1. Au(001) on a HfSiO₄(100) substrate: r2SCAN+rVV10 with HSE06 band edges n-SBH 3.08 eV
2. Ir(110)/La₂TiO₅(001) interface: r2SCAN+rVV10 (remark: this method failed a lab check: work of separation) work of separation W_sep 2.25 J/m2
3. CoSi₂(111)/SrMg₂Sb₂(0001) interface: r2SCAN+rVV10 minimum interfacial distance 2.63 Å, interface dipole 1.43 eV
4. Cu(111) on a SnO₂(100) substrate: r2SCAN+rVV10 (remark: this method failed a lab check: a work of adhesion's change between two substrates) work of separation W_sep 1.30 J/m2, effective work of adhesion min(W_sep, 2γ_metal) 1.30 J/m2, contact angle (CA) 107 deg
5. SiO₂(101) (P4₁2₁2)/ZnSnF₆(011̄2): r2SCAN+rVV10 with HSE06 band edges valence-band offset (SiO₂ minus ZnSnF₆) 1.66 eV, conduction-band offset (SiO₂ minus ZnSnF₆) 2.89 eV
6. Mg replacing Al, Ga or In at the interface of In₀.₅Al₀.₅As grown on (001) In₀.₅Ga₀.₅As, 1.44×10¹⁴ atoms/cm²: HSE06 segregation energy E_seg from the In₀.₅Ga₀.₅As interior 0.03 eV, segregation energy E_seg from the In₀.₅Al₀.₅As interior -0.11 eV, dopant energy in bulk In₀.₅Al₀.₅As relative to bulk In₀.₅Ga₀.₅As 0.14 eV
7. MoO₃(100)/As₂Te₃(001): r2SCAN+rVV10 with HSE06 band edges valence-band offset (MoO₃ minus As₂Te₃) -3.27 eV, conduction-band offset (MoO₃ minus As₂Te₃) -0.73 eV
8. Fe(110)/ZrOS(110) interface: r2SCAN+rVV10 (remark: this method failed a lab check: work of separation) work of separation W_sep 2.08 J/m2
9. Pmmn Cu3Al(001) on Pnma NaMgF3(010): r2SCAN+rVV10 minimum interfacial distance 1.92 Å, interface dipole 1.32 eV
10. C₄₉-TiSi₂ deposited on Ge(100): r2SCAN interface energy 0.81 J/m2
11. InₓGa₁₋ₓP (x = 0.3125)/AlₓGa₁₋ₓAs (x = 0.5) interface, coherently strained to (001)-oriented GaAs: HSE06+SOC conduction-band offset (Al₀.₅Ga₀.₅As minus In₀.₃₁₂₅Ga₀.₆₈₇₅P) 0.127 eV, valence-band offset (In₀.₃₁₂₅Ga₀.₆₈₇₅P minus Al₀.₅Ga₀.₅As) -0.131 eV, theoretical Eg(In₀.₃₁₂₅Ga₀.₆₈₇₅P) 1.960 eV, theoretical Eg(Al₀.₅Ga₀.₅As) 1.956 eV
12. Rh with Mn in solid solution (550 K): r2SCAN grain boundary segregation free energy -0.131 eV, lowest site segregation energy ΔE_seg -0.146 eV, volume change per dissolved impurity atom 0.008 Å³
13. In₂S₃(001)/Bi₂GeO₅(100) interface: r2SCAN+rVV10 work of separation W_sep 0.90 J/m2, minimum interfacial distance 2.19 Å, interface dipole -0.05 eV
14. TiSi deposited on Si(111), with Be segregation: r2SCAN with HSE06 band edges (remark: this method failed its lab check) n-SBH 0.39 eV, p-SBH 0.73 eV
15. P6/mmm YB2(11-20) on P-3m1 Sb2Te(0001): r2SCAN+rVV10 work of separation W_sep 1.31 J/m2, minimum interfacial distance 2.23 Å, work function difference (YB₂ minus Sb₂Te) -1.19 eV
16. Nb₃In on ZrO₂: r2SCAN (remark: a learned potential made the glass; this method failed a lab check: effective work function on HfO₂) metal gate effective work function 3.990 eV
17. cubic La(110)/Sr₃SiO(100) interface: r2SCAN+rVV10 (remark: this method failed a lab check: work of separation) work of separation W_sep 1.06 J/m2
18. Fe3Rh on amorphous ZrO2: r2SCAN (remark: a learned potential made the glass) vacuum work function of the separated metal slab 4.226 eV, rigid work of separation 2.098 J/m2
19. Er₂O₂Se(0001)/GeSb₂Te₄(0001) interface: r2SCAN+rVV10 work of separation W_sep 0.32 J/m2, minimum interfacial distance 3.24 Å, interface dipole 0.09 eV
20. I4/mmm MoSi2(001) on Pnma Ni2Si(100): r2SCAN+rVV10 work of separation W_sep 4.28 J/m2, minimum interfacial distance 2.19 Å, work function difference (MoSi₂ minus Ni₂Si) 0.02 eV
21. I4/mmm Ba2HfS4(001) on Pm-3m CsHgF3(100): r2SCAN+rVV10 with HSE06 band edges valence-band offset (Ba₂HfS₄ minus CsHgF₃) 0.66 eV, conduction-band offset (Ba₂HfS₄ minus CsHgF₃) -0.05 eV
22. Co(0001) on a WSi₂(001) substrate: r2SCAN+rVV10 interface distance d_int 1.82 Å
23. perovskite CaSnO₃(100)/Na₃OCl(110): r2SCAN+rVV10 with HSE06 band edges valence-band offset (CaSnO₃ minus Na₃OCl) -2.93 eV, conduction-band offset (CaSnO₃ minus Na₃OCl) -2.38 eV
24. amorphous Hf0.8B0.2O1.38N0.35 on GaN: r2SCAN with hybrid band edges (remark: a learned potential made the glass) valence-band offset ΔEv (barrier for holes from GaN into Hf₀.₈B₀.₂O₁.₃₈N₀.₃₅) 0.274 eV
25. Zr₂Rh deposited on Ge(100): r2SCAN with HSE06 band edges (remark: this method failed its lab check) n-SBH 0.62 eV, p-SBH 0.04 eV
26. tetragonal BaTiO₃(100)/As₂Te₃(100): r2SCAN+rVV10 with HSE06 band edges valence-band offset (BaTiO₃ minus As₂Te₃) -2.02 eV, conduction-band offset (BaTiO₃ minus As₂Te₃) 0.60 eV
27. GeAsSe(001)/PrN(100) interface: r2SCAN+rVV10 work of separation W_sep 0.60 J/m2, minimum interfacial distance 3.21 Å, interface dipole 0.95 eV
28. AlₓGa₁₋ₓSb (x = 0.125)/InₓAl₁₋ₓAs (x = 0.8125) interface, coherently strained to (001)-oriented InAs: HSE06+SOC conduction-band offset (In₀.₈₁₂₅Al₀.₁₈₇₅As minus Al₀.₁₂₅Ga₀.₈₇₅Sb) -0.766 eV, valence-band offset (Al₀.₁₂₅Ga₀.₈₇₅Sb minus In₀.₈₁₂₅Al₀.₁₈₇₅As) 0.621 eV, theoretical Eg(Al₀.₁₂₅Ga₀.₈₇₅Sb) 0.733 eV, theoretical Eg(In₀.₈₁₂₅Al₀.₁₈₇₅As) 0.589 eV
29. Al(111) on a Mg-ended KMgF₃(001) substrate: r2SCAN+rVV10 with HSE06 band edges n-SBH 3.64 eV
30. triclinic HfZrO₄(101) [baddeleyite (-101)]/ZnO(101̄0): r2SCAN+rVV10 with HSE06 band edges valence-band offset (HfZrO₄ minus ZnO) -0.21 eV, conduction-band offset (HfZrO₄ minus ZnO) 2.63 eV
31. substitutional Sb at the SiO₂/Si(001) interface, Si site, rough interface model, 1.69×10¹⁴ atoms/cm²: r2SCAN (remark: includes band bending; an idealized interface; this method failed its lab check) upward shift of the SiO₂ band edges relative to silicon caused by the dopant -0.52 eV
32. monoclinic HfZrO₄(102̄)/Pt(111) interface: r2SCAN+rVV10 (remark: this method missed its lab check) bulk static dielectric constant of the film material along the film normal 20.7, bulk high-frequency dielectric constant of the film material along the film normal 4.86